Calculations on rhombohedral LuMoN3 (R3c, no. 161) with SevenNet-0 (machine-learned potential) yield an average volume per atom of 12.8 Å³ per atom.

With N12, we obtain for a Nb dopant on a Ti site (next to 8 Ti and 4 Zn) in tetragonal Ti4AuZn (P4/mmm, no. 123) (1 in 16) a DOS near EF (about ±0.4 eV) of 0.899 states/eV per atom.

Calculations on monoclinic CsTeSe3 (001) (P21/c, no. 14) (13.1 Å film) with DFT-HSE06 yield an electron affinity (EA) of 2.84 eV.

With DFT-PBEsol, we obtain for the (311) surface of Pt3Al (Pm-3m) (7.0 Å film) a work function Φ of 5.16 eV.

With r2SCAN+D3(BJ), we obtain for monoclinic SnPt2O6 (C2/m, no. 12) (remark: doubtful) an electron effective mass of 0.98 m₀.

With M06-SX, we obtain for SO3 (P21/c) a theoretical widest gap in the density of states around EF of 8.094 eV and a theoretical E_gap (HOMO-LUMO) of 8.094 eV.

With DFT-HSE06, we obtain for monoclinic YSc3In3N7 (Cm, no. 8) a theoretical widest gap in the density of states around EF of 2.518 eV and a theoretical E_gap (HOMO-LUMO) of 2.518 eV.

With evGW0@PBEsol, we obtain for alpha-ruthenium tetraphosphide (010) (P21/c, no. 14) (4.7 Å film) a theoretical band gap Eg of 0.88 eV. When bulk RuP4 (r, CdP4 type, P21/c) is measured, the band gap is 0.38 eV (powder, 300 to 500 K, thermal gap, twice the resistivity activation energy, resistivity vs temperature).

Calculations on rhombohedral PdPbF6 (R-3m, no. 166) with HSE12s yield a theoretical band gap Eg of 3.90 eV.

Calculations on orthorhombic NbFe4B2 (100) (Cmmm, no. 65) (5.0 Å film) with PBEsol+DMFT yield a theoretical band gap Eg of 0.00 eV.

Calculations on monoclinic Zr8NO3 (C2/m, no. 12) with DFT-PBEsol yield a DOS near EF (about ±0.4 eV) of 0.547 states/eV per atom.

Calculations on a (100)-oriented surface of orthorhombic strontium zinc oxide (SrZnO2) (Pnma, no. 62) (11.6 Å film) with rigid-ion Morse (force field) (remark: doubtful: the cells may differ in a second way, such as a distortion that only some of them made, so their differences needn't come from the stated change) yield an E_surf of 1.51 J/m².